First-principles data

Crystal, Symmetry, Case, Theory, Remark, Result
"Pca2₁ ZrO2 with 18.8% Lu on cation sites, compensated by vacancies on 4.69% of O sites", -, "cell and ions relaxed to zero stress, single Zr26Lu6O61 SQS cell, single-domain state, 1 along the long axis, 3 along P measured from the fluorite phase", HSE, not checked against measurements; the polar phase is strongly distorted, elastic constant C44 64 GPa; elastic constant C55 59 GPa; elastic constant C66 68 GPa
(0001)-oriented wurtzite Al0.67Sc0.33N between shorted (110)-oriented molybdenum electrodes, -, "8 cation planes thick, ordered alloy with zigzag chains of the rarer cation, bcc Mo strained to fit the film, abrupt single-domain model, with 2/3 N added for each outermost cation at its top interface, polarized away from the top interface", LDA on r2SCAN+rVV10 geometries, the same calculation in HSE06 missed its lab check; an electrode reconstructed, n-type SBH (polarization away from the interface) 1.43 eV; Φn (P pointing toward the interface) 1.05 eV; φBp at the interface where P points from the electrode into the film 1.25 eV; hole barrier height for polarization directed toward the interface 1.64 eV
a (100) superlattice of rutile TiO2 and GeO2, -, "1 and 3 cation planes in turn, stress-free, space group P2/m, the ideal rutile cell's axes", PBEsol on r2SCAN+rVV10 geometries, not checked against measurements, mean Z*aa(O) -2.26 e; mean Born effective charge Z*bb of O -2.27 e; mean Born effective charge Z*cc of O -2.61 e
OsAl, Pm-3m, "interstitial B, most stable site, B next to 2 Al and 4 Os", r²SCAN, "rough, from a coarse k-mesh", Ω_rel 9.5 Å3
metathesis reaction SiHCl3 + BCl3 → SiCl4 + BHCl2 in the gas phase, -, -, PBE0-D3(BJ)//ωB97X-D3(BJ), not checked against measurements, enthalpy change of the reaction at 298 K -11.4 kJ mol⁻¹
a-In–Ga–Zn–O with cation ratio In:Ga:Zn = 1:2:1, -, "Ga atom (bonded to 5 O; 3.38 Å from the defect) at interstitial H (charge -1; as a hydroxyl; nearest metals Ga at 2.5 Å, Ga at 2.6 Å, Ga at 2.6 Å, In at 2.7 Å and Ga at 3.4 Å)", r²SCAN, "such values missed their lab check; a learned potential made the glass; metals trap two of the electrons, and in HSE06 such forms are almost never as stable as charge +1; includes a lasting rearrangement of the glass", nuclear quadrupole coupling constant C_Q of ⁷¹Ga 8.5 MHz; quadrupolar asymmetry 0.35
F dopant at the O site of amorphous In-Ga-O with cation ratio In:Ga = 1:5, -, "at an O site with original bond lengths of 1.87 and 1.89 Å (Ga–O) and 2.13 Å (In–O), EF at the CBM, relative to ½F2 and ½O2", HSE, a learned potential made the glass; not checked against measurements; one site in one model, E_f (q = +1) -0.26 eV; E_f (q = -1) 0.68 eV
a-SiO2 with 4.1 OH/nm², -, "etch step (*O)2SiF2 + HF(g) → (*O)SiF3 + *OH (HF breaking the Si-O back bond), Si site with initial d(Si–F) = 1.58, 1.58 Å and d(Si–O) = 1.59, 1.61 Å, 1.45 nm² supercell", rev-vdW-DF2//r2SCAN+rVV10, "r2SCAN+rVV10 missed its lab check on barriers; one patch of a glass that a learned potential made; one site of one small amorphous model; the surface is metastable, as it has a lower form", activation barrier relative to the adsorbed state 0.73 eV; transition state energy with respect to the separated reactants 0.46 eV; reverse barrier 0.71 eV; overall barrier (largest rise from any state to a later one) 0.73 eV